compound	system	functional	minimum Ru(ads)-Ru(surf) bond distance [Å]	maximum Ru-C bond length within the adsorbate [Å]	length of the longest C-C bond within the adsorbed species [Å]
Ru(cyclo[CH2CHCHCHCHCH]) adsorbed on Ru(0001) precovered with 9.8 O per nm²	1.02 nm² cell	rev-vdW-DF2	2.45	2.20	1.51